DFT results

crystal	space group	case	functional	remark	result
PrRh3C	Pm-3m	holes	HSE06	-	absolute Seebeck coefficient S(T = 300 K) at doping level N = 1e+18 cm⁻³ -5 μV/K; absolute Seebeck coefficient S(T = 300 K) at doping level N = 1e+19 cm⁻³ -5 μV/K; absolute Seebeck coefficient S(T = 300 K) at doping level N = 1e+20 cm⁻³ -5 μV/K; absolute Seebeck coefficient S(T = 300 K) at doping level N = 1e+21 cm⁻³ 0 μV/K
Bi2ScAlO6	P21/c	free holes	r2SCAN + spin-orbit coupling	-	absolute Seebeck coefficient S(T = 300 K) at doping level N = 1e+18 cm⁻³ 600 μV/K; absolute Seebeck coefficient S(T = 300 K) at doping level N = 1e+19 cm⁻³ 403 μV/K; absolute Seebeck coefficient S(T = 300 K) at doping level N = 1e+20 cm⁻³ 212 μV/K; absolute Seebeck coefficient S(T = 300 K) at doping level N = 1e+21 cm⁻³ 72 μV/K
Mg2Mo3O8	P63mc	electrons	HSE06 + spin-orbit coupling	The electrons are so heavy that they may hop rather than move in bands, which the calculation assumes	absolute Seebeck coefficient S(T = 300 K) at doping level N = 1e+18 cm⁻³ -794 μV/K; absolute Seebeck coefficient S(T = 300 K) at doping level N = 1e+19 cm⁻³ -596 μV/K; absolute Seebeck coefficient S(T = 300 K) at doping level N = 1e+20 cm⁻³ -397 μV/K; absolute Seebeck coefficient S(T = 300 K) at doping level N = 1e+21 cm⁻³ -197 μV/K
Sr6BiAl(BO3)6	R-3	mobile electrons	HSE06 + spin-orbit coupling	The electrons are so heavy that they may hop rather than move in bands, which the calculation assumes	absolute Seebeck coefficient S(T = 300 K) at doping level N = 1e+18 cm⁻³ -718 μV/K; absolute Seebeck coefficient S(T = 300 K) at doping level N = 1e+19 cm⁻³ -519 μV/K; absolute Seebeck coefficient S(T = 300 K) at doping level N = 1e+20 cm⁻³ -320 μV/K; absolute Seebeck coefficient S(T = 300 K) at doping level N = 1e+21 cm⁻³ -111 μV/K
BaPtF6	R-3m	mobile electrons	r2SCAN + spin-orbit coupling	-	absolute Seebeck coefficient S(T = 300 K) at doping level N = 1e+18 cm⁻³ -732 μV/K; absolute Seebeck coefficient S(T = 300 K) at doping level N = 1e+19 cm⁻³ -535 μV/K; absolute Seebeck coefficient S(T = 300 K) at doping level N = 1e+20 cm⁻³ -348 μV/K; absolute Seebeck coefficient S(T = 300 K) at doping level N = 1e+21 cm⁻³ -196 μV/K
β′-MoO3	-	free holes	r2SCAN + spin-orbit coupling	-	absolute Seebeck coefficient S(T = 300 K) at doping level N = 1e+18 cm⁻³ 722 μV/K; absolute Seebeck coefficient S(T = 300 K) at doping level N = 1e+19 cm⁻³ 523 μV/K; absolute Seebeck coefficient S(T = 300 K) at doping level N = 1e+20 cm⁻³ 325 μV/K; absolute Seebeck coefficient S(T = 300 K) at doping level N = 1e+21 cm⁻³ 127 μV/K
LuYO2(O2)	Cm	electrons	HSE06 + spin-orbit coupling	-	absolute Seebeck coefficient S(T = 300 K) at doping level N = 1e+18 cm⁻³ -686 μV/K; absolute Seebeck coefficient S(T = 300 K) at doping level N = 1e+19 cm⁻³ -489 μV/K; absolute Seebeck coefficient S(T = 300 K) at doping level N = 1e+20 cm⁻³ -297 μV/K; absolute Seebeck coefficient S(T = 300 K) at doping level N = 1e+21 cm⁻³ -135 μV/K
C8H6CdCl2N4	Cmcm	mobile electrons	HSE06 + spin-orbit coupling	-	absolute Seebeck coefficient S(T = 300 K) at doping level N = 1e+18 cm⁻³ -689 μV/K; absolute Seebeck coefficient S(T = 300 K) at doping level N = 1e+19 cm⁻³ -491 μV/K; absolute Seebeck coefficient S(T = 300 K) at doping level N = 1e+20 cm⁻³ -293 μV/K; absolute Seebeck coefficient S(T = 300 K) at doping level N = 1e+21 cm⁻³ -95 μV/K
TiGeO4	P21/c	electrons	HSE06 + spin-orbit coupling	-	absolute Seebeck coefficient S(T = 300 K) at doping level N = 1e+18 cm⁻³ -531 μV/K; absolute Seebeck coefficient S(T = 300 K) at doping level N = 1e+19 cm⁻³ -335 μV/K; absolute Seebeck coefficient S(T = 300 K) at doping level N = 1e+20 cm⁻³ -156 μV/K; absolute Seebeck coefficient S(T = 300 K) at doping level N = 1e+21 cm⁻³ -58 μV/K
ordered Hg0.5Cd0.5Te	Cm	free holes	r2SCAN + spin-orbit coupling	The undoped crystal's own electrons and holes change the coefficient by 10 μV/K or more up to 10¹⁸ per cm³ at 300 K, up to 10¹⁹ at 600 K and up to 10¹⁹ at 900 K, and the second set's often at heavier doping and lower temperature too. Those values, of which some even have their sign reversed, hang on the gap, and on giving electrons and holes the same relaxation time. r2SCAN usually makes a gap too narrow. HSE06 gives these bands a gap of 0.46 eV	absolute Seebeck coefficient S(T = 300 K) at doping level N = 1e+18 cm⁻³ 224 μV/K; absolute Seebeck coefficient S(T = 300 K) at doping level N = 1e+19 cm⁻³ 250 μV/K; absolute Seebeck coefficient S(T = 300 K) at doping level N = 1e+20 cm⁻³ 94 μV/K; absolute Seebeck coefficient S(T = 300 K) at doping level N = 1e+21 cm⁻³ 27 μV/K
In6TeO12	R-3	free holes	r2SCAN + spin-orbit coupling	The holes are so heavy that they may hop rather than move in bands, which the calculation assumes	absolute Seebeck coefficient S(T = 300 K) at doping level N = 1e+18 cm⁻³ 809 μV/K; absolute Seebeck coefficient S(T = 300 K) at doping level N = 1e+19 cm⁻³ 610 μV/K; absolute Seebeck coefficient S(T = 300 K) at doping level N = 1e+20 cm⁻³ 412 μV/K; absolute Seebeck coefficient S(T = 300 K) at doping level N = 1e+21 cm⁻³ 216 μV/K
ThCr2Si2-type BaZn2P2	-	free holes	HSE06 + spin-orbit coupling	-	absolute Seebeck coefficient S(T = 300 K) at doping level N = 1e+18 cm⁻³ 395 μV/K; absolute Seebeck coefficient S(T = 300 K) at doping level N = 1e+19 cm⁻³ 208 μV/K; absolute Seebeck coefficient S(T = 300 K) at doping level N = 1e+20 cm⁻³ 76 μV/K; absolute Seebeck coefficient S(T = 300 K) at doping level N = 1e+21 cm⁻³ 49 μV/K
Mg2ScNbN4	P2/m	mobile electrons	HSE06 + spin-orbit coupling	-	absolute Seebeck coefficient S(T = 300 K) at doping level N = 1e+18 cm⁻³ -385 μV/K; absolute Seebeck coefficient S(T = 300 K) at doping level N = 1e+19 cm⁻³ -198 μV/K; absolute Seebeck coefficient S(T = 300 K) at doping level N = 1e+20 cm⁻³ -66 μV/K
La2MgPtO6	R-3	mobile electrons	r2SCAN + spin-orbit coupling	-	absolute Seebeck coefficient S(T = 300 K) at doping level N = 1e+18 cm⁻³ -664 μV/K; absolute Seebeck coefficient S(T = 300 K) at doping level N = 1e+19 cm⁻³ -466 μV/K; absolute Seebeck coefficient S(T = 300 K) at doping level N = 1e+20 cm⁻³ -271 μV/K; absolute Seebeck coefficient S(T = 300 K) at doping level N = 1e+21 cm⁻³ -104 μV/K
Mg2ZnS3	Cc	electrons	HSE06 + spin-orbit coupling	-	absolute Seebeck coefficient S(T = 300 K) at doping level N = 1e+18 cm⁻³ -316 μV/K; absolute Seebeck coefficient S(T = 300 K) at doping level N = 1e+19 cm⁻³ -138 μV/K; absolute Seebeck coefficient S(T = 300 K) at doping level N = 1e+20 cm⁻³ -36 μV/K
SiTe	Cm	mobile electrons	r2SCAN + spin-orbit coupling	The undoped crystal's own electrons and holes change the coefficient by 10 μV/K or more up to 10¹⁸ per cm³ at 600 K and up to 10¹⁹ at 900 K, and the second set's often at heavier doping and lower temperature too. Those values hang on the gap, and on giving electrons and holes the same relaxation time. r2SCAN usually makes a gap too narrow. HSE06 gives these bands a gap of 0.92 eV	absolute Seebeck coefficient S(T = 300 K) at doping level N = 1e+18 cm⁻³ -485 μV/K; absolute Seebeck coefficient S(T = 300 K) at doping level N = 1e+19 cm⁻³ -297 μV/K; absolute Seebeck coefficient S(T = 300 K) at doping level N = 1e+20 cm⁻³ -149 μV/K; absolute Seebeck coefficient S(T = 300 K) at doping level N = 1e+21 cm⁻³ -42 μV/K